Calculations on tetragonal BaO6SrV2 (P4/mmm, No. 123) (double counting: following, bands: r2scan, kelvin: 600) with r2SCAN+DMFT at 600 K (remark: with mostly assumed scattering) yield a paramagnetic-state electron thermal conductivity at 600 K from dynamical mean-field theory of 14.9 W m-1 K-1.

Calculations on rhombohedral O2SnV (R-3m, No. 166) with r2SCAN+DMFT at 600 K (remark: with mostly assumed scattering) yield a paramagnetic-state electron thermal conductivity at 600 K from dynamical mean-field theory of 54.9 W m-1 K-1.

With r2SCAN+DMFT at 600 K with a fixed double counting, we obtain for FeCo2B3 (Cmcm) (double counting: fixed, bands: r2scan, kelvin: 600) (remark: with mostly assumed scattering) a paramagnetic-state electron thermal conductivity at 600 K from dynamical mean-field theory of 17.0 W m-1 K-1.

Calculations on tetragonal Fe2Ga5Zn (P4_2/m, No. 84) (double counting: fixed, bands: r2scan, kelvin: 600) with r2SCAN+DMFT at 600 K with a fixed double counting (remark: with mostly assumed scattering) yield a paramagnetic-state electron thermal conductivity at 600 K from dynamical mean-field theory of 4.2 W m-1 K-1.